Crystal, Symmetry, System, Functional, Remark, Result
orthorhombic ordered Cd₀.₂Hg₀.₄Zn₀.₄Se, Imm2, "(100) face, 4.2 Å thick film", SG4, doubtful: it includes the strain energy of another functional's geometry, E_surf 0.20 J/m^2
monoclinic ordered CuAlS₀.₅Se₁.₅, C2, "Sb(Se) (site 2 of 2), 1 of 18 replaced", r2SCAN, -, lattice parameter a 12.23 angstrom; unit-cell edge length b 5.538 angstrom; c 5.542 angstrom; average nearest-neighbor distance at the 4-coordinate dopant site 2.555 angstrom; volumetric strain based on volume per atom 1.188 %
monoclinic ordered PbSnSe₀.₅TeS₀.₅, Pm, -, HSE06, doubtful: it includes the strain energy of another functional's geometry, mixing enthalpy with respect to R3m Pb₂Sn₂SeTe₃ and R3m Pb₂Sn₂SeS₃ 12.24 meV atom⁻¹
rhombohedral Rh₃Al₄, R-3m, "(10-11) face, 10.7 Å thick film", PBEsol, -, workfunction 4.21 eV
AuAg4In, C2/m, "(100) surface, 8.7 Å film", PET-OMat-S (machine-learned potential), -, E_surf 0.81 J/m^2
monoclinic NiBi₂F₈, C2/m, "two-dimensional crystal, layer number N = 1", rVV10, not the ground state, magnetic moment 0.18 μ_B/atom
monoclinic YScHf₂P₄, P2/m, "Nᵢ[0], relative to the pure elements, supercell of 32 atoms", r2SCAN, -, formation enthalpy 0.78 eV
orthorhombic Na₂SnBr₄, Cmmm, -, optB86b-vdW, -, calculated maximum gap around the Fermi energy 2.577 eV; calculated energy of the lowest unoccupied state relative to the highest occupied state 2.577 eV
tetragonal Nb₈TaIr₂₃, P4/mmm, -, r2SCAN, -, lattice parameter a 7.839 angstrom; c 7.788 angstrom
LaAu3In4, P4/mmm, "neutral In vacancy, 32-atom cell", r2SCAN, -, "near-Fermi-level density of states (DOS, window half-width ≈ 0.4 eV) 0.442 states/eV per atom"
monoclinic Sb₂Te₃Se₂, Cm, -, HSE06+D3(BJ), doubtful, m_e* 0.16 m_0
La6As2P3Se, P-1, "neutral As-on-P antisite (site 2 of 2), 36-atom cell", HSE06, -, "near-Fermi-level density of states (DOS, window half-width ≈ 0.4 eV) 0.186 states/eV per atom"